GGA-PBEsol predicts that BaTiO₂S (P4/mmm) (at 7.5 GPa) has a cell volume per atom of 15.0 Å³ per atom.
GGA-PBEsol gives CoAl₂ (Cmcm) a cell volume per atom of 12.6 Å³ per atom.